Simulation summary

r2SCAN+U run on Ca3CuNi2(PO4)4 in C2/c, No. 15 finished: total magnetic moment per atom = 0.00 μB/atom
r2SCAN+U+rVV10 run on Na2Mn3Br8 (sodium manganese bromide) in R-3m, No. 166 finished: total magnetic moment per atom = 0.00 μB/atom